Computed values

LAK gives orthorhombic ordered Sc0.25In0.5Ga0.25N (Cmmm) a mean electron mass of 0.18 electron masses.
DFT (PBEsol) predicts that orthorhombic B3InN4 (Amm2) (remark: doubtful) has a mean electron mass of 0.40 electron masses.
DFT (PBEsol) gives scheelite-type lutetium orthovanadate (I41/a) (+1.6% uniaxial strain along [100]) a mean electron mass of 2.08 electron masses.
HSE06 hybrid DFT gives tetragonal Hf2LuNbO8 (I-4m2) (remark: doubtful: two programs disagree under PBEsol) a mean electron mass of 1.09 electron masses.
HSE06+D3 gives orthorhombic C2Cl4N3P (Cmcm) (-0.5% biaxial strain in the (001) plane) (remark: doubtful) a mean electron mass of 4.58 electron masses.
r2SCAN meta-GGA gives K3TaSeTe3 (Cm) (Cm order with 44% unlike pairs) a mean electron mass of 1.00 electron masses.
TASK predicts that hexagonal CuLaO2 (P63/mmc) has a mean electron mass of 0.91 electron masses.
r2SCAN+D3(BJ) predicts that triclinic C14H10N4 (P-1) has a mean electron mass of 1.20 electron masses.
DFT (PBEsol) predicts that orthorhombic Ag2Rb2Se4Zr (C222) (at 2 GPa) has a mean electron mass of 0.33 electron masses.
HSE06 hybrid DFT predicts that cubic Be3MgSe4 (P-43m) (+1.5% biaxial strain in the (001) plane) has a mean electron mass of 0.41 electron masses.
HSE06+D3 gives triclinic C9H6FNO3S (P-1) a mean electron mass of 3.29 electron masses.
DFT (PBEsol) gives tetragonal AuK3Na2O2Te (P-4m2) a mean electron mass of 1.09 electron masses.
r2SCAN meta-GGA predicts that CdGa2SnAs4 (I-42m) (remark: doubtful: the gap is so narrow that the bands may be inverted) has a mean electron mass of 0.02 electron masses.
DFT (PBEsol) predicts that NaSc2SbO6 (R3) has a mean electron mass of 0.64 electron masses.
r2SCAN+D3(BJ) predicts that rhombohedral BrH2La (R-3m) (+0.75% shear strain between [11-20] and [0001]) has a mean electron mass of 2.40 electron masses.
DFT-LDA predicts that monoclinic C7H5As (Pc) has a mean electron mass of 2.25 electron masses.
mTASK predicts that C4H10Se (P21) (at 4 GPa) has a mean electron mass of 1.25 electron masses.
GLLB-SC predicts that rhombohedral I2KTl (R-3m) (at 8 GPa) has a mean electron mass of 0.74 electron masses.
HSE06+D3 gives rhombohedral Bi2Te3 (R-3m) (+2.4% uniaxial strain along [0001], other dimensions held) a mean electron mass of 0.12 electron masses. In experiments on unstrained Bi2Te3 (tetradymite, R-3m), the electron mass is 0.58 m_e (density-of-states).
DFT (PBEsol) predicts that orthorhombic ordered MgSe0.125Te0.875 (Fmm2) has a mean electron mass of 0.18 electron masses.
HSE06 hybrid DFT gives trigonal Al5AsGaP5 (P3m1) (-1.2% biaxial strain in the (0001) plane) a mean electron mass of 0.32 electron masses.
r2SCAN meta-GGA predicts that ScBi3Sb2Se9 (P3m1) has a mean electron mass of 0.24 electron masses.
HSE06 hybrid DFT predicts that Mg3MoN4 (Pmn21) (-0.75% biaxial strain in the (010) plane) (remark: doubtful) has a mean electron mass of 1.87 electron masses.
HSE06+D3 gives C2ZnN2 (I-42d) (on the lattice of C2HgN2) a mean electron mass of 3.38 electron masses.
DFT-LDA gives tetragonal CaH6IrNa (P4/nmm) (+0.8% biaxial strain in the (001) plane) a mean electron mass of 0.53 electron masses.
HSE06 hybrid DFT gives M-niobium pentoxide (-1% uniaxial strain along [110]) a mean electron mass of 0.51 electron masses. Experimentally, Nb2O5 (α) has an electron mass of 4 m_e (oxygen-deficient, n-type, Seebeck effect).
DFT (PBEsol) predicts that delafossite silver gallium oxide (R-3m) (+0.75% biaxial strain in the (0001) plane) has a mean electron mass of 0.33 electron masses.
HSE06 hybrid DFT predicts that LuAgMo2O8 (P-3m1) (at 15 GPa) has a mean electron mass of 1.48 electron masses.
r2SCAN+D3(BJ) gives triclinic C10H20MgO12 (P-1) a mean electron mass of 2.08 electron masses.
DFT (PBEsol) predicts that trigonal ordered Na0.5Li0.5VS2 (P-3m1) has a mean electron mass of 0.87 electron masses.
DFT (PBEsol) gives rhombohedral F12MnPbTl4 (R-3m) (at 6 GPa) a mean electron mass of 7.03 electron masses.
optB88-vdW predicts that tetragonal lithium cyanamide (I4/mmm) has a mean electron mass of 0.82 electron masses.